DFT results

Compound; Symmetry; System; Theory; Result
ordered PtPdGe₀.₅Si₁.₅; Pm; (001) plane strained biaxially by -1.6%; PET-MAD-S 1.6 (machine-learned potential); cell volume per atom 15 Å3/atom
In₅BN₆; Pmm2; -; B3LYP; computed minimum direct energy gap 0.895 eV